Formula	Symmetry	Case	Method	Remark	Result	lab value
tetragonal HoTiSi(001)	P4/nmm	-	DFT (r2SCAN)	-	E$_{vac}$ − E$_{F}$ 2.81 eV	-
trigonal SrMn$_{2}$F$_{6}$	P$\bar{3}$1m	-	r2SCAN+U	-	G 23 GPa; Young's modulus of elasticity 62 GPa	-
tetragonal Mo$_{3}$Si$_{4}$(112)	I4/mmm	-	DFT (r2SCAN)	-	surface energy per unit area 2.42 J/m²	-
tetragonal Sr$_{2}$ZnP$_{2}$	I4/mmm	-	AFQMC on cohesion (with the RPA's size correction)	-	cohesive energy from auxiliary-field quantum Monte Carlo 3.309 eV atom⁻¹; proportion of the cohesion energy arising from correlation effects 41 %	-
orthorhombic As$_{2}$S$_{5}$	Fdd2	-	r2SCAN+rVV10	-	bulk modulus B 11 GPa	-
Zn4MnS5	P3m1	(10-10) surface	DFT (r2SCAN)	-	surface energy per unit area 0.53 J/m²	-
rhombohedral BaTiO$_{3}$	-	-	DFT (r2SCAN)	-	D$_{calc}$ 5.94 g cm⁻³; ΔE vs. competing phases -41 meV per atom; atomization energy per atom 6.46 eV atom⁻¹	BaTiO3 (phase II): density = 6.02 g/cm³ (calculated density, as from X-ray cell)
hexagonal Sc$_{4}$SbS$_{3}$	P6$_{3}$/mmc	-	DFT (r2SCAN)	-	lowest plasma frequency ω$_{p}$ along any direction 1.63 eV; ω$_{p}$ (maximum over directions) 4.04 eV; plasma energy along the a direction 4.04 eV; unscreened plasma frequency along b 4.04 eV; plasma frequency ω$_{p}$ along c 1.63 eV; rms electron velocity at the Fermi level 3.94 10⁵ m/s	-
hexagonal V$_{2}$RuN(10$\bar{1}$0)	P6$_{3}$/mmc	-	DFT (r2SCAN)	-	surface energy per unit area 2.28 J/m²	-
orthorhombic PrPt$_{3}$In$_{2}$	Pnma	-	DFT (r2SCAN)	4f moments left out	total magnetic moment per atom 0.00 μB/atom	-
orthorhombic Pd$_{2}$AuCd$_{8}$	Immm	-	DFT (r2SCAN)	-	G 22 GPa; Young's modulus of elasticity 62 GPa	-
orthorhombic ordered CuTe$_{0.5}$S$_{0.5}$	Pca2$_{1}$	-	DFT (r2SCAN)	-	D$_{calc}$ 6.41 g cm⁻³; ΔE vs. competing phases 122 meV per atom; atomization energy per atom 3.32 eV atom⁻¹	-